Q: What does rev-vdW-DF2 give for GeSi3C6 (R3m) (at 2 GPa)?
A: The lattice constant a is 2.804 Å, the lattice constant c is 44.07 Å, the density is 3.799 g/cm³, the mean distance to the nearest neighbour is 1.740 Å, the shortest distance from Si to its first shell of neighbours is 1.814 Å and the longest distance from Si to its first shell of neighbours is 2.378 Å.

Q: What does DFT (LDA) give for Fe3PdNi2 (C2/m)?
A: The density of states within about 0.2 eV of the Fermi level is 0.974 states/eV per atom, the spin polarisation near the Fermi level is -37.66 % and the largest spin moment on one atom is 2.632 μB.

Q: What does DFT-PBEsol give for RbYOSe (#25)?
A: The formation energy is -1.99 eV per atom.

Q: What does RPBE give for Lu₂ScMg₉ (#164)?
A: The elastic constant C33 is 92.98 GPa, the elastic constant C44 is 15.07 GPa, the Poisson's ratio (Hill average) is 0.334, the longitudinal speed of sound in a polycrystal is 4.215 km/s, the transverse speed of sound in a polycrystal is 2.106 km/s and the elastic Debye temperature is 241.6 K.

Task: estimate the DFT-PBE result for a 2D form of moly disulfide (+3% uniaxial strain along a shortest lattice vector, other dimensions held).
Answer: electron affinity 4.53 eV

Task: estimate the DFT-PBEsol result for CoNi₄Cu₅ (#187) (-0.75% biaxial strain in the (0001) plane) (remark: doubtful).
Answer: lattice constant a 2.439 Å, lattice constant c 20.59 Å, density 9.566 g/cm³, mean distance to the nearest neighbour 2.439 Å, shortest distance from Co to its first shell of neighbours 2.439 Å and longest distance from Co to its first shell of neighbours 2.496 Å

Q: What does DFT-PBEsol give for CdAl₂CSi (#156) (at 3 GPa) (remark: doubtful)?
A: The density of states within about 0.2 eV of the Fermi level is 0.342 states/eV per atom.

Task: estimate the LAK result for half-Heusler TiPtGe (#216).
Answer: calculated band gap 1.16 eV

Task: estimate the rev-vdW-DF2 result for Sc2Se2Te (R3m) (remark: doubtful: the gap is so narrow that the bands may be inverted).
Answer: hole mass (harmonic mean over directions) 0.380 m_e

Task: estimate the MACE-MPA-0 (machine-learned potential) result for ordered Ge₀.₅Si₀.₅O₂ (#20).
Answer: shear modulus (Hill average) 31.10 GPa and Young's modulus (Hill average) 57.71 GPa

Task: estimate the DFT-r2SCAN result for BaSrHf2O6 (P4/mmm) (-1.5% biaxial strain in the (001) plane) (remark: doubtful).
Answer: energy relative to the unstrained cell 8.802 meV/atom

Task: estimate the DFT-HSE06 result for hafnium germanate (#115).
Answer: calculated band gap 2.45 eV

Q: What does PET-OMAD-S (machine-learned potential) give for Pb₂CGe (#31)?
A: The lowest optical phonon at the zone centre (negative if imaginary) is 29.71 cm⁻¹.

Task: estimate the DFT-r2SCAN result for YSc₄InN₆ (#38) (+1.2% biaxial strain in the (001) plane).
Answer: volume 14.4 Å³ per atom

Q: What does DFT-PBEsol give for Cs2InScBr6 (Fm-3m)?
A: The Poisson's ratio (Hill average) is 0.365.

Q: What does DFT-r2SCAN give for VNb₂TaO₈ (#35) (-1% biaxial strain in the (001) plane)?
A: The volume is 11.4 Å³ per atom.

Q: What does optB88-vdW give for MgPtAgGa (F-43m)?
A: The formation energy is -0.29 eV per atom.

Task: estimate the DFT-PBE result for beta-trisilicon tetranitride (#176) (+2.25% uniaxial strain along [0001], other dimensions held).
Answer: energy relative to the unstrained cell 8.333 meV/atom and uniaxial stress, positive in tension 11.06 GPa

Q: What does DFT-PBEsol give for Zr₃CN₂ (#71) (+2% uniaxial strain along [001])?
A: The calculated band gap is 0.00 eV.

Task: estimate the HSEsol result for BaPbSn₂O₆ (#123).
Answer: calculated smallest direct gap 3.412 eV

Q: What does DFT-PBEsol give for Mg₃PAs (#67)?
A: The density is 2.655 g/cm³, the mean distance to the nearest neighbour is 2.605 Å, the lattice constant a is 8.465 Å, the lattice constant b is 8.705 Å, the lattice constant c is 6.070 Å and the mean distance from the Mg site to its first shell of neighbours is 2.732 Å.

Q: What does DFT-PBE give for Pb4SSeTe2 (C2)?
A: The hole mass (harmonic mean over directions) is 0.160 m_e and the energy relative to the Pmm2 order is 5.338 meV/atom.

Task: estimate the rigid-ion Morse (force field) result for ordered BaZr₀.₅Ti₀.₅O₃ (#123) (+2% uniaxial strain along [110], other dimensions held).
Answer: energy relative to the unstrained cell 4.974 meV/atom and uniaxial stress, positive in tension 5.629 GPa

Q: What does DFT (LDA) give for a 2D form of AuHO₂ (+1.5% uniaxial strain along a shortest lattice vector, other dimensions held) (remark: doubtful)?
A: The ionization potential is 6.18 eV.

Task: estimate the PBE+D3 result for Si₃C₅ (#215) (-0.75% biaxial strain in the (001) plane) (remark: without LO-TO splitting).
Answer: highest zone-center phonon frequency 910 cm⁻¹

Q: What does SevenNet-l3i5 (machine-learned potential) give for Pb₂NbSnO₆ (#123) (remark: without LO-TO splitting)?
A: The highest zone-center phonon frequency is 599 cm⁻¹.

Task: estimate the MACE-MPA-0 (machine-learned potential) result for antifluorite dimagnesium germanide.
Answer: volume 21.7 Å³ per atom

Q: What does DFT-PBE give for Ba₂Ca₂Fe₂Al₃ (#194)?
A: The volume is 26.6 Å³ per atom.

Q: What does GFN1-xTB (tight binding) give for GeSi5N8 (I-4) (+1.6% biaxial strain in the (001) plane)?
A: The energy relative to the unstrained cell is 5.015 meV/atom and the mean in-plane stress, positive in tension is 4.701 GPa.

Task: estimate the MEAM (force field) result for 6H-SiC (P63mc) (+3% biaxial strain in the (0001) plane).
Answer: energy relative to the unstrained cell 32.22 meV/atom and mean in-plane stress, positive in tension 15.81 GPa

Q: What does LDA+U give for Li2O (Pn-3m) (remark: doubtful: the cell is unstable against strain in DFT)?
A: The elastic constant C11 is 50.74 GPa, the elastic constant C12 is 62.14 GPa and the elastic constant C44 is 33.36 GPa.

Q: What does WC give for TaVCN (#160) (on the lattice of TaNbCN)?
A: The calculated band gap is 0.00 eV.